Simulation summary

r²SCAN gives tetragonal BaRhCoAs₂ in I-4m2 an atomic volume of 20.4 Å³/atom.
BLYP predicts that AlNbO4 in F-43m has an atomic volume of 24.8 Å³/atom.
HSE predicts that rhombohedral Cd₄Zn₃S₅Te₂ in R3m (4.5 GPa) has an atomic volume of 23.8 Å³/atom.
SevenNet-l3i5 (machine-learned potential) gives trigonal NaScCdCl₆ in P3 an atomic volume of 23.2 Å³/atom.
r2SCAN+SOC gives Pt2Cu2AsPS4 in Cm an atomic volume of 17.0 Å³/atom.
HSE gives cubic SrAl₂Y in Fm-3m an atomic volume of 26.5 Å³/atom.
MS-B86bl gives orthorhombic V₅Pd in Cmmm (-1.5% axial strain in the [001] direction) an atomic volume of 13.4 Å³/atom.
PET-MAD-S 1.6+D3(BJ) (machine-learned potential) predicts that In2Al2PAs3 in P-4m2 (+1% biaxial strain in the (110) plane) has an atomic volume of 24.8 Å³/atom.